Computed values

1. δ′-LiAl3 [Pm-3m, cubic]: DFT-PBEsol bulk modulus 67 GPa